Ca on Hf's site next to Ca on Hf's site in monoclinic HfO2 (P21/c) was studied in hybrid DFT (HSE06) (remark: the host may rearrange around Ca_Hf–Ca_Hf(0); the host may rearrange around Ca_Hf(0)), where its binding energy (positive if they attract) (Ca_Hf(0) + Ca_Hf(0) → Ca_Hf–Ca_Hf(0)) equals 0.36 eV.